Simulation summary

Formula, Space group, Theory, Formation energy [eV/atom]
KAsF4, P21, r2SCAN, -2.6